Within DFT-r2SCAN, Ba3Mg8Zn in R3m is found to have a nearest neighbours (Mg–Zn) of 3.10 Å, a nearest neighbours (Mg–Mg) of 3.15 Å and a nearest neighbours (Ba–Mg) of 3.61 Å.
Within r2SCAN+rVV10, BaBr12Pb5 in C2/m is found to have a nearest neighbours (Pb–Br) of 3.03 Å and a nearest neighbours (Ba–Br) of 3.20 Å.
AuS3SrY in Cmcm was studied in DFT-r2SCAN, where its nearest neighbours (Au–S) equals 2.46 Å, its nearest neighbours (Y–S) equals 2.79 Å and its nearest neighbours (Sr–S) equals 2.97 Å.
Within DFT-r2SCAN, GaMn3Pt4 in I4/mmm is found to have a nearest neighbours (Mn–Pt) of 2.68 Å and a nearest neighbours (Pt–Ga) of 2.68 Å.
Within r2SCAN+rVV10, Rh2ZrTe3 in P21/m is found to have a nearest neighbours (Rh–Te) of 2.58 Å and a nearest neighbours (Rh–Zr) of 2.82 Å.
Within DFT-r2SCAN, FK3O4Ru in I4/mcm is found to have a nearest neighbours (Ru–O) of 1.77 Å, a nearest neighbours (K–F) of 2.64 Å and a nearest neighbours (K–O) of 2.66 Å.
ordered Au3In1.5Al0.5 in P21/m was studied in DFT-r2SCAN, where its nearest neighbours (Au–Al) equals 2.58 Å and its nearest neighbours (Au–In) equals 2.77 Å.
Within DFT-r2SCAN, Br3C6Ce5 in C2/m is found to have a nearest neighbours (C–C) of 1.31 Å, a nearest neighbours (Ce–C) of 2.37 Å and a nearest neighbours (Ce–Br) of 3.03 Å.
MgCdSeS in P3m1 was studied in r2SCAN+rVV10, where its nearest neighbours (Mg–S) equals 2.44 Å, its nearest neighbours (Cd–S) equals 2.55 Å and its nearest neighbours (Mg–Se) equals 2.55 Å.
AgAs3Pt4Sr2 in P-4m2 was studied in DFT-r2SCAN, where its nearest neighbours (Pt–As) equals 2.42 Å, its nearest neighbours (Pt–Ag) equals 2.63 Å and its nearest neighbours (Sr–Pt) equals 3.35 Å.
Within DFT-r2SCAN, BaPdSr3 in Pm-3m is found to have a nearest neighbours (Sr–Pd) of 3.08 Å and a nearest neighbours (Ba–Sr) of 4.35 Å.
Within DFT-r2SCAN, Au6GeZn8 in R-3 is found to have a nearest neighbours (Au–Zn) of 2.55 Å and a nearest neighbours (Au–Ge) of 2.67 Å.
ScZrIn2 in Pmmm was studied in DFT-r2SCAN, where its nearest neighbours (Sc–In) equals 3.14 Å and its nearest neighbours (Zr–In) equals 3.14 Å.
Within r2SCAN+rVV10, HRbS in P21/m is found to have a nearest neighbours (H–S) of 1.35 Å and a nearest neighbours (Rb–S) of 3.38 Å.
CaI8Na3Tl3 in R-3m was studied in r2SCAN+rVV10, where its nearest neighbours (Ca–I) equals 3.15 Å, its nearest neighbours (Na–I) equals 3.20 Å and its nearest neighbours (Tl–I) equals 3.47 Å.
BaK4Np3O12 in Im-3m was studied in r2SCAN+U, where its nearest neighbours (Np–O) equals 1.88 Å, its nearest neighbours (Ba–O) equals 2.50 Å and its nearest neighbours (K–O) equals 3.10 Å.
Within DFT-r2SCAN, In5NbZr6 in Cmmm is found to have a nearest neighbours (Zr–In) of 3.00 Å and a nearest neighbours (Zr–Nb) of 3.02 Å.
Within DFT-r2SCAN, Al3MgSr in I-4m2 is found to have a nearest neighbours (Al–Al) of 2.62 Å, a nearest neighbours (Mg–Al) of 2.77 Å and a nearest neighbours (Sr–Al) of 3.42 Å.
Within r2SCAN+rVV10, Li3TlU2Se6 in C2/m is found to have a nearest neighbours (Li–Se) of 2.68 Å, a nearest neighbours (U–Se) of 2.69 Å and a nearest neighbours (Tl–Se) of 3.19 Å.
Within DFT-r2SCAN, CrFe4 in Fmmm is found to have a nearest neighbours (Cr–Cr) of 2.46 Å and a nearest neighbours (Fe–Fe) of 2.46 Å.
Within DFT-r2SCAN, SrPd9Pt3 in C2/m is found to have a nearest neighbours (Pd–Pd) of 2.63 Å, a nearest neighbours (Pd–Pt) of 2.63 Å, a nearest neighbours (Pt–Pt) of 2.63 Å and a nearest neighbours (Sr–Pd) of 3.20 Å.
Br6SSr4 in P42/nmc was studied in r2SCAN+rVV10, where its nearest neighbours (Sr–S) equals 2.86 Å and its nearest neighbours (Sr–Br) equals 3.05 Å.
AgSSe3Sn2 in R-3m was studied in r2SCAN+rVV10, where its nearest neighbours (Ag–S) equals 2.42 Å, its nearest neighbours (Ag–Se) equals 2.61 Å, its nearest neighbours (Sn–S) equals 2.66 Å and its nearest neighbours (Sn–Se) equals 2.76 Å.
Within r2SCAN+rVV10, BaBi2S4 in Cmcm is found to have a nearest neighbours (Bi–S) of 2.70 Å and a nearest neighbours (Ba–S) of 3.06 Å.
Within DFT-r2SCAN, Ba5Ca12Sr2 in P-1 is found to have a nearest neighbours (Ca–Ca) of 3.62 Å, a nearest neighbours (Sr–Ca) of 3.86 Å and a nearest neighbours (Ba–Ca) of 3.98 Å.
AsNa in P212121 was studied in DFT-r2SCAN, where its nearest neighbours (As–As) equals 2.46 Å and its nearest neighbours (Na–As) equals 2.95 Å.
PtSi64 in P-43m was studied in DFT-r2SCAN, where its nearest neighbours (Si–Si) equals 2.33 Å and its nearest neighbours (Pt–Si) equals 2.47 Å.
CaMg14MnO16 in Pmmm was studied in r2SCAN+U, where its nearest neighbours (Mg–O) equals 2.01 Å, its nearest neighbours (Mn–O) equals 2.07 Å and its nearest neighbours (Ca–O) equals 2.14 Å.
Within DFT-r2SCAN, FeMn5V6 in Immm is found to have a nearest neighbours (V–Fe) of 2.57 Å and a nearest neighbours (V–Mn) of 2.58 Å.
Within r2SCAN+rVV10, Ag2PRbSSe3 in Cm is found to have a nearest neighbours (P–S) of 2.05 Å, a nearest neighbours (P–Se) of 2.22 Å, a nearest neighbours (Ag–S) of 2.63 Å and a nearest neighbours (Rb–S) of 3.31 Å.
La2P3Pt4 in I-4m2 was studied in DFT-r2SCAN, where its nearest neighbours (Pt–P) equals 2.35 Å and its nearest neighbours (La–P) equals 3.15 Å.
Within DFT-r2SCAN, BaPdPtSn2 in P4/nmm is found to have a nearest neighbours (Pd–Sn) of 2.70 Å, a nearest neighbours (Pt–Sn) of 2.71 Å and a nearest neighbours (Ba–Pd) of 3.54 Å.